Q: What does r2SCAN give for a vacancy–Ga defect pair (V_O–Ga_In) in bixbyite indium oxide (q = +2, 6-fold coordinated In site, host In–O bond lengths 2.13–2.23 Å) (remark: such values missed their lab check)?
A: The initial-state O 1s core-level shift ΔE_B with respect to the perfect crystal for the atom at 1.8 Å from the defect centre is 1.21 eV, the initial-state O 1s core-level shift ΔE_B with respect to the perfect crystal for the atom at 1.9 Å from the defect centre is 0.98 eV, the initial-state O 1s core-level shift ΔE_B with respect to the perfect crystal for the atom at 2.0 Å from the defect centre is 1.06 eV, the initial-state O 1s core-level shift ΔE_B with respect to the perfect crystal for the atom at 2.7 Å from the defect centre is 0.68 eV, the initial-state O 1s core-level shift ΔE_B with respect to the perfect crystal for the atom at 3.1 Å from the defect centre is 0.72 eV and the initial-state O 1s core-level shift ΔE_B with respect to the perfect crystal for the atom at 3.3 Å from the defect centre is 1.13 eV.